DFT results

RuAl (space group Pm-3m), free-standing 0.78 nm thick (111) film, 9 atomic layers, both faces Al-terminated, with 6.5 F atoms/nm² adsorbed in an ordered layer on the top face by RPBE on rescaled r²SCAN geometries (remark: not checked against measurements) -> E_ads per F atom (vs. ½ F2, negative = exothermic, ZPE excluded) -3.85 eV
HF attack on a Si(OSiH3)(OH)2-OSiH3 cluster representing SiO2 with Si–O bond rupture in aqueous medium, extra explicit waters: 4, etchant: 1 M, mechanism: associative by ωB97M-V/SMD//B3LYP-D4 (remark: this method missed its lab check) -> Gibbs free energy barrier at 25 °C (largest rise from the reactants or any preceding minimum) 59.5 kJ/mol, lg(k/s⁻¹) per bond from Eyring theory at 25 °C and c(etchant) = 1 mol/L 2.4, decimal logarithm of the second-order Eyring rate coefficient per bond in dm³ mol⁻¹ s⁻¹ at 25 °C and infinite dilution 2.4
freestanding HfO2 membrane with (100) faces and 6 cation layers, derived from the polar oIII polymorph (Pca2_1), polar axis c, 1×2 cell, bare, doped with 1 Si for Hf per 51 Å² cell, dopants in the second cation layer by PBEsol on r²SCAN+rVV10 geometries (remark: the same calculation in r2SCAN+rVV10 missed its lab check; the doped film is only metastable; includes the doped film's leaving its phase with the dopants in the middle) -> Si segregation energy relative to the slab centre (negative if favourable) -0.062 eV per Si
tetragonal dititanium nitride (space group P42/mnm), oxygen in an interstitial position, energetically preferred site, O with 6 Ti and 2 N neighbors, H2O as the O source, H2 released by RPBE on rescaled r²SCAN geometries (remark: not checked against measurements) -> solution energy E_sol excluding zero-point energy -1.11 eV, solution energy including r2SCAN zero-point energy -1.32 eV
AlN glass, reaction Al-N + H2O → Al-OH + H-N of one molecule with one Al-N bond, at one 1.86 Å bond picked for a low transition state, with the attacked Al bonded to 4 N, and the leaving N to 4 Al at angles of 86°, 107° and 162° to the bond, before the molecule comes by r²SCAN+rVV10 (remark: a learned potential made the glass) -> QTAIM charge of the attacked Al center 2.39 e, Bader charge of the leaving nitrogen -2.41 e
noncentrosymmetric orthorhombic Pca2₁ polymorph of HfO2, (001) orientation, 0% biaxial strain, uniform P reversal, +P → tetragonal → -P by LDA (remark: not checked against measurements) -> ΔEsw (switching barrier) 83.2 meV per formula unit, Ps along c (ΔP/2) 56.8 μC/cm²
gaseous Mg(NH2)(OtBu), name: amido(tert-butoxo)magnesium by binary-encounter-Bethe (BEB) theory on Hartree-Fock orbitals with an ωB97M-V threshold (remark: not checked against measurements) -> maximum total electron-impact ionization cross section 17.4 Å², peak position of the electron-impact ionization cross section 76 eV
bilayer SnSe2 with parallel AbC AbC stacking, stacking written from the bottom layer up, anion sites capitalized by rev-vdW-DF2 (remark: not checked against measurements) -> absolute VBM position (referenced to the vacuum above) -6.102 eV, E_CBM w.r.t. the vacuum above the top surface -5.557 eV